Computed values

According to AMSET (r²SCAN's bands fitted to HSE06's, with spin-orbit coupling), CaCl2-type platinum dioxide (temperature: 600, bands: hse06, carriers: electrons, doping: 21) has a share of polar phonons in the pure crystal's scattering of electrons at 600 K of 28 %, a rate at which polar phonons scatter electrons in the pure crystal at 600 K of 22.5 per ps, a conductivity with 10²¹ electrons per cm³ at 600 K by AMSET of 1958 S/cm and a Seebeck coefficient with 10²¹ electrons per cm³ at 600 K by AMSET of -231 μV/K.

At the AMSET without the carriers' screening of phonons (r²SCAN's bands fitted to HSE06's, with spin-orbit coupling) level, orthorhombic CdZnSb<sub>4</sub> in F222 (temperature: 600, bands: hse06, carriers: electrons, doping: 19) shows a share of polar phonons in the pure crystal's scattering of electrons at 600 K of 86 %, a rate at which polar phonons scatter electrons in the pure crystal at 600 K of 28.5 per ps and a Seebeck coefficient with 10¹⁹ electrons per cm³ at 600 K by AMSET of -195 μV/K.

According to AMSET without the carriers' screening of phonons (r²SCAN's bands fitted to HSE06's, with spin-orbit coupling), cubic Sc<sub>4</sub>C<sub>3</sub> in I-43d has a share of polar phonons in the pure crystal's scattering of electrons at 600 K of 92 %, a ratio of the best axis's peak power factor with electrons at 600 K by AMSET to the worst axis's at that doping of 1.0, a peak power factor with electrons at 600 K by AMSET along the best axis of 17.4 μW/(cm K²), a conductivity with 10¹⁹ electrons per cm³ at 600 K by AMSET of 49 S/cm and a mobility with 10¹⁹ electrons per cm³ at 600 K by AMSET of 30 cm²/(V s).

According to AMSET (r²SCAN's bands fitted to HSE06's, with spin-orbit coupling), pyrite platinum diphosphide (temperature: 600, bands: hse06, carriers: electrons, doping: 21) has a share of polar phonons in the pure crystal's scattering of electrons at 600 K of 80 %, a rate at which polar phonons scatter electrons in the pure crystal at 600 K of 16.5 per ps and a Seebeck coefficient with 10²¹ electrons per cm³ at 600 K by AMSET of -104 μV/K.